| compound | symmetry | case | experimental value | theory | remark | result |
|---|---|---|---|---|---|---|
| Y5Ge3 | P6_3/mcm, hexagonal | hafnium replacing yttrium (HfY) (8-fold site), on 1 of 20 sublattice sites | - | PET-OMAD-S (machine-learned potential) | - | ΔE_sub 0.61 eV |
| (11-20) Co2Cu2In3Sb3 surface | P3m1, trigonal | slab thickness = 4.1 Å | - | HSE06 hybrid DFT | - | calculated band gap 0.00 eV |
| WV | Fd-3m, cubic | neutral carbon at an interstitial site (C_i), 32-atom supercell | - | HISS | - | density of states within about 0.4 eV of the Fermi energy 0.659 states/eV per atom |
| double perovskite TaAlSr2O6 | - | palladium replacing aluminum (PdAl), on 1 of 4 sublattice sites | - | r2SCAN meta-GGA | - | ΔE_sub 8.48 eV |
| GaNb2C MAX phase | P6_3/mmc, hexagonal | nitrogen replacing carbon (NC), on 1 of 8 sublattice sites | - | HSE06 hybrid DFT | - | density of states within about 0.4 eV of the Fermi energy 0.315 states/eV per atom |
| Al3Ru6NbTi2 | P-3m1, trigonal | tantalum replacing niobium (TaNb), on 1 of 4 sublattice sites | - | HSE06 hybrid DFT | - | ΔE_sub -0.33 eV |
| BaFeNiP2 | Imm2 | Cs substituting for Ba, 1 in 6 | - | HSE06 hybrid DFT | - | density of states within about 0.4 eV of the Fermi energy 0.343 states/eV per atom; net spin magnetization integrated over the cell 0.000 μB; max. atomic spin moment m_s 2.808 μB |
| ordered Ga0.75Al0.25N | Pmm2, orthorhombic | neutral gallium vacancy (VGa) (site 1 of 2), 32-atom cell, chemical potentials of the pure elements | - | HSE06 hybrid DFT | - | defect formation enthalpy ΔH_f 7.80 eV |
| NiSi2 | - | (311) slab, ≈15-Å-thick layer | - | DFT (PBEsol) | - | density of states within about 0.2 eV of the Fermi energy 0.208 states/eV per atom |
| Sc2Fe3Si | P63/mmc | - | - | r2SCAN meta-GGA | doubtful | V/N 14.6 Å³ per atom |
| (10-10) InTi5 surface | P-62m, hexagonal | slab thickness = 17.5 Å | - | BEEF-vdW | doubtful: it includes the strain energy of another functional's geometry | surface energy σ 2.15 J m-2 |
| Mo2FeRbO8 | P-3, trigonal | - | - | DFT (PBEsol) | not the ground state | net spin moment 0.42 μ_B/atom |
| Sc3Cu2Zn | P-3m1 | neutral Zn-on-Cu antisite (site 1 of 3), 36-atom cell, from the pure elements | - | r2SCAN meta-GGA | - | defect formation enthalpy ΔH_f -0.20 eV |
| MoW4O12 | I4/mmm, tetragonal | vanadium replacing tungsten, on 1 of 8 sublattice sites | - | r2SCAN meta-GGA | doubtful | ΔE_sub -1.75 eV |
| SnRhRuY | F-43m, cubic | - | - | DFT (PBEsol) | - | E_form -0.62 eV atom⁻¹ |
| Cu3AsS2Se2 | Fmm2, orthorhombic | phosphorus replacing arsenic (PAs), on 1 of 4 sublattice sites | - | DFT (PBEsol) | - | density of states within about 0.4 eV of the Fermi energy 0.308 states/eV per atom |
| SnPtLa | P31m, trigonal | indium replacing tin (InSn), on 1 of 9 sublattice sites | - | HSE06 hybrid DFT | - | density of states within about 0.4 eV of the Fermi energy 0.227 states/eV per atom |
| ordered Hf0.5Zr0.5Ga | C2, monoclinic | neutral oxygen at an interstitial site (O_i), 32-atom cell, chemical potentials of the pure elements | - | MS0 | doubtful: it includes the strain energy of another functional's geometry | defect formation enthalpy ΔH_f -3.96 eV |
| hexagonal delafossite CuYO2 | - | antimony replacing copper (SbCu), on 1 of 8 sublattice sites | undoped CuYO2 (phase not stated): optical gap 3.5 eV | HSE06 hybrid DFT | doubtful | calculated widest band gap in the vicinity of the Fermi level 1.659 eV; calculated E_gap (HOMO-LUMO) 0.000 eV; net spin magnetization integrated over the cell 0.500 μB; max. atomic spin moment m_s 0.211 μB |
| (100) Mo5W7 surface | C2/m, monoclinic | slab thickness = 20.0 Å | - | PET-OMat-S (machine-learned potential) | - | surface energy σ 2.99 J m-2 |
| InAu2AgSb2 | P-4m2, tetragonal | neutral antimony vacancy (VSb) (site 2 of 2), 24-atom supercell | - | HSE06 hybrid DFT | - | density of states within about 0.4 eV of the Fermi energy 0.308 states/eV per atom |
| SnCd6O8 | Fm-3m, cubic | - | - | DD-RSH-CAM | - | calculated widest band gap in the vicinity of the Fermi level 2.445 eV; calculated E_gap (HOMO-LUMO) 2.445 eV |
| Sc2NO | C2/c | (001) surface, 6.7 Å film | - | HSE06 hybrid DFT | doubtful: it includes the strain energy of another functional's geometry | surface energy σ 1.31 J m-2 |
| Ag2SiSeTe2 | Cmc21 | (010) surface, 7.4 Å film | - | HSE06 hybrid DFT | - | surface energy σ 0.13 J m-2 |